DFT results

Crystal, Symmetry, System, Functional, Remark, Result
rhombohedral BiAlO₃, R3c, -, hybrid DFT (HSE06), -, calculated energy band gap 4.11 eV
Sr₂MgAl₃, Cm, -, DFT (r2SCAN), -, average formation energy E_f for a vacancy set 1.31 eV
Rh₃Ge, I4/mcm, -, DFT (r2SCAN), -, incompressibility 239 GPa
ScInS₃, C2/m, -, DFT (r2SCAN), -, atomic volume 22.6 Å3/atom
YRu₃Si₂, P6/mmm, -, DFT (PBEsol), -, incompressibility 201 GPa
MoBe₈Sn₄Si₃P₁₆, I4̄, -, DFT (r2SCAN), the magnetic order is undecided, site magnetic moment (max.) 1.15 μ_B; Js 0.04 T; magnetic energy difference ΔE = E_other − EFM (lowest-energy other order) -1 meV per magnetic atom
V6FeAl, Pm-3, (321) surface, DFT (r2SCAN), -, surface energy σ 2.74 J/m2
Ag₂BeSiSe₄, I4̄, -, r²SCAN+rVV10, -, ΔHf -0.47 eV per atom